Simulation summary

Calculations on the (0 1 0) surface of PtAl3 intermetallic [#62] (11.5 Å film) with DFT (r2SCAN) yield a mean nearest-neighbor separation of 2.494 Å, a vertical distance between the film's topmost and bottommost nuclei of 10.01 Å and a shortest interatomic contact of 2.443 Å.
With DFT (PBEsol), we obtain for Sb_Cu in CaCu2O3 (calcium copper oxide) [#59] (1 in 16) an energy of substitution of -0.40 eV.